Computed values

Within DFT (r2SCAN), the (101) surface plane of Ba3IrAu [P2_1/m] is found to have a work function Φ of 2.33 eV.

Within DFT (r2SCAN), the (10-10) surface plane of D019 Fe3Ga is found to have a work function Φ of 4.69 eV.

The (001) surface of NbRu [P4/mmm] was studied in DFT (r2SCAN), where its work function Φ equals 3.89 eV.

The (031) surface plane of Ta7Nb8C16Bi [P-1] was studied in DFT (r2SCAN), where its work function Φ equals 3.51 eV.